First-principles data

Within HSE06@PBE, zirconia (ZrO2) (Pnma, No. 62) is found to have a calculated band gap of 6.2 eV. When ZrO2 (phase not stated) is measured, the band gap is 5.8 eV (indirect).
BiRuFe2O6 (R3) (+1% biaxial strain in the (0001) plane) was studied in MACE-MPA-0 (machine-learned potential), where its energy relative to the unstrained structure equals 1.270 meV atom⁻¹ and its direction-averaged in-plane stress σip (positive for tension) equals 1.666 GPa.